First-principles data

* zinc blende gallium arsenide in F-43m, V_Ga–N_As center, charge -1, spin 1, about Cs symmetry, nucleus: As with 4 Ga at 2.45 to 2.47 Å, 4.06 Å from the atom with the most spin, mean of 2 alike: HSE06 quadrupole coupling eQVzz/h of ⁷⁵As 9.36 MHz, field-gradient asymmetry η 0.86, net spin on the atom (in its Voronoi cell) 0.038 electrons, net s spin on the atom (in its PAW sphere) 0.001 electrons, net p spin on the atom (in its PAW sphere) 0.022 electrons